a-InGaZnO4 (cooling rate 3 K/ps), O atom (bonded to 2 Ga and 2 Zn; 3.20 Å from the defect) at an O vacancy (charge 0; the missing O was bonded to 2 In, 1 Ga and 1 Zn; nearest metals Zn at 1.5 Å, In at 1.9 Å, Ga at 2.1 Å, In at 3.0 Å and Ga at 3.6 Å)
functional: LAK on r2SCAN geometries
remark: such values missed their lab check; a learned potential made the glass; includes a lasting rearrangement of the glass
electric quadrupole coupling constant C_Q of the O-17 nucleus: 3.09 MHz

amorphous 1:2:1 indium-gallium-zinc oxide, O atom (bonded to 3 Ga at 1.88 to 1.90 Å), defect-free, quenched sample 4
functional: r2SCAN with semicore states
remark: such values missed their lab check; a learned potential made the glass
electric quadrupole coupling constant C_Q of the O-17 nucleus: 4.59 MHz

Ga2O3 in the amorphous state, O atom (bonded to 3 Ga; 2.81 Å from the defect) at an O vacancy (charge 0; the missing O was bonded to 3 Ga; nearest metals Ga at 1.6 Å, Ga at 1.6 Å, Ga at 3.0 Å, Ga at 3.1 Å and Ga at 3.8 Å)
functional: r2SCAN
remark: such values missed their lab check; a learned potential made the glass
electric quadrupole coupling constant C_Q of the O-17 nucleus: 5.98 MHz
asymmetry parameter η of the electric field gradient tensor: 0.19

amorphous 2:1:1 indium-gallium-zinc oxide, O atom (bonded to 3 In and 1 Zn; 2.78 Å from the defect) at an O vacancy (charge +2; the missing O was bonded to 2 In, 1 Ga and 1 Zn; nearest metals In at 2.1 Å, Zn at 2.4 Å, Ga at 2.4 Å, In at 2.7 Å and In at 3.5 Å)
functional: HSE06 on r2SCAN geometries
remark: such values missed their lab check; a learned potential made the glass; the structure isn't a minimum in HSE06; the sign means little, as η is near 1
electric quadrupole coupling constant C_Q of the O-17 nucleus: 1.99 MHz